* interstitial O close to the interfaces between SiO$_{2}$ and both polar basal faces of 4H-SiC (model 3), 0.7 Å into the amorphous SiO2 from interface 1, the Si face, (0001), of 4H-SiC against SiO2, bonded to 1 C + 1 Si at charge +2, bonded to 2 Si at charge -2: HSE06 (remark: one site in one model; one charge is only metastable; a charge may be bound only by the small cell; this method missed its lab check; includes rebonding) vertical level above valence band of 4H-SiC (charge -2 to -1) 1.73 eV, relaxation energy after the vertical transition (charge -2 to -1) 1.99 eV, mass-weighted displacement ΔQ between the charge states (-1/-2) 6.5 amu^½ Å
* interstitial O atom close to the interface between Al$_{2}$O$_{3}$ and 4H-SiC(0001), Al$_{2}$O$_{3}$/4H-SiC interface 2 (C face, (000$\bar{1}$)), 5.0 Å into the 4H-SiC, bonded to 1 C and 2 Si for q = +2, to 3 Si for q = -2: HSE06 (remark: one site in one model; one charge is only metastable; this method missed its lab check) vertical level above valence band of 4H-SiC (charge +2 to +1) 0.32 eV, relaxation energy after the vertical transition (charge +2 to +1) 0.53 eV, mass-weighted displacement ΔQ between the charge states (+2/+1) 1.0 amu^½ Å